First-principles data

We ran r2SCAN+rVV10 on tetragonal CuIn2AsSe2 (No. 119) and found that its bulk modulus is 63 GPa.
When trigonal V3Cr8Al (No. 156) is calculated with r2SCAN meta-GGA, the avg. Bader charge (V) is 0.84 e, the avg. Bader charge (Cr) is -0.45 e and the avg. Bader charge (Al) is 1.12 e.
We ran r2SCAN+rVV10 on monoclinic CsTiSbO4 (No. 11) and found that its electron mass parallel to the b-axis is 0.78 m0, its electron mass parallel to the c-axis is 4.1 m0 and its electron effective mass m* parallel to the reciprocal axis a* is 20 m0.
We ran r2SCAN meta-GGA on Sc2RhZn (Pmma) and found that its resistivity × MFP, worst axis is 21.3 ×10⁻¹⁶ Ω m².
When monoclinic Ba8PN2 (No. 12) is calculated with r2SCAN+rVV10 (remark: metallic, and in good metals electrons carry most of the heat), the K/G is 2.64, the longitudinal acoustic velocity is 1.84 km s⁻¹, the transverse sound velocity is 0.92 km s⁻¹, the average speed of sound is 1.03 km s⁻¹, the θ_Debye is 82 K and the minimum lattice thermal conductivity is 0.15 W m-1 K-1.
We ran r2SCAN meta-GGA on orthorhombic Nb3SiC (No. 63) and found that its average volume of niobium atoms by Bader partitioning is 14.1 Å^3, its average volume of silicon atoms by Bader partitioning is 18.2 Å^3 and its average volume of carbon atoms by Bader partitioning is 11.3 Å^3.
We ran r2SCAN+rVV10 shifted to the HSE06 gap on trigonal Cs3Cd2InBr8 (No. 164) and found that its absorption threshold for vertical transitions at α = 1 μm⁻¹ is 3.23 eV, its calculated blueshift of the absorption onset from the bandgap is 0.50 eV, its absorption threshold for vertical transitions at α = 10 μm⁻¹ is 3.25 eV, its absorption coefficient at 589 nm from direct transitions is 0.00 per μm and its η_max of an ideal 0.5 μm thick solar cell (direct transitions only) is 2.2 %.
We ran r2SCAN+rVV10 on triclinic C12H16CoN6O2S2 (No. 2) and found that its average volume of cobalt atoms by Bader partitioning is 8.9 Å^3, its average volume of carbon atoms by Bader partitioning is 9.6 Å^3, its average volume of oxygen atoms by Bader partitioning is 17.4 Å^3, its average volume of nitrogen atoms by Bader partitioning is 15.3 Å^3, its average volume of hydrogen atoms by Bader partitioning is 5.3 Å^3 and its average volume of sulfur atoms by Bader partitioning is 30.7 Å^3.